Computed values

Crystal & System & Functional & Remark & Initial-state contribution to the defect-induced Si 2p binding-energy shift of an atom 3.7 Å from the defect's center [eV] & Initial-state contribution to the defect-induced O 1s binding-energy shift of an atom 3.8 Å from the defect's center [eV] \\
\hline
HfO$_2$/SiO$_2$ (IL)/Si(110) & interstitial H (charge +1; 1.5 Å into the amorphous SiO2 from the Si/SiO2 interface at the channel's lower face; nearest its centre are H at 0.0 Å, O at 1.0 Å and O at 2.0 Å) in a stack & PBEsol on HSE06 geometries & atoms' shifts narrowly missed their lab check; one small model of the interface & 0.31 & 0.23 \\